| Formula | Case | Functional | Remark | Charge state stable throughout the band gap of amorphous InGaZn4O7 [e] |
|---|---|---|---|---|
| Al on Zn's site near the interface of amorphous Al2O3 on amorphous InGaZn4O7 | 0.0 Å into the amorphous Al2O3 from interface 2, at a site bonded to 3 O | TASK | one site in one model; shallow levels aren't counted | 1 |